Calculated properties

monoclinic HfN8Pb2Si3 (C2) | PET-MAD-S 1.6 (machine-learned potential) | shear modulus (Hill average) 72.12 GPa | Young's modulus (Hill average) 186.3 GPa | highest zone-centre vibration of the computed cell 933.4 cm⁻¹ | Poisson's ratio (Hill average) 0.292 | longitudinal speed of sound in a polycrystal 5.755 km/s | transverse speed of sound in a polycrystal 3.121 km/s